Simulation summary

Crystal & Space group & Case & Functional & Remark & Result \\
\hline
NbMo4 & Fmmm & - & PET-MAD-S 1.6 (machine-learned potential) & - & V/N 16 Å3/atom \\
V2SiO5 & Cmc21, #36 & - & PBE+U & - & maximum local spin moment 1.890 μB \\
AlB4N3As2 & Cm, #8 & at 4 GPa & r2SCAN+D3(BJ) & - & largest B–ligand distance in the first coordination shell 1.509 Å; (V − V_0)/V_0 -9.513 % \\
InGa2SbBi2 & P3m1, #156 & -0.75% biaxial strain in the (0001) plane & AM05 & - & electronic DOS in a window of about ±0.2 eV centered on the Fermi energy 0.072 states/eV per atom \\
KLaMg2O4 & P4/mmm, #123 & +3% biaxial strain in the (001) plane, other dimensions held & DFT (PBEsol) & - & conduction-band effective mass 0.32 m0 \\
ordered In0.5Ga0.5S & P-6m2, #187 & at 1.5 GPa & PBE+D3(BJ) & without LO-TO splitting & highest Γ-point phonon frequency 340 1/cm \\
ordered HfS0.4Se1.6 & P-3m1, #164 & -1.5% biaxial strain in the (0001) plane & PBE+D3(BJ) & - & energy difference ΔE with respect to the unstrained lattice 5.262 meV per atom; half-trace of the in-plane stress tensor (compression negative) -2.367 GPa \\
PdCo & P-3m1 & -3% biaxial strain in the (0001) plane, other dimensions held & DFT (PBE) & not the ground state & average nearest-neighbor distance 2.502 Å; minimum distance from Pd to its nearest neighbors 2.606 Å; largest Pd–ligand distance in the first coordination shell 2.831 Å \\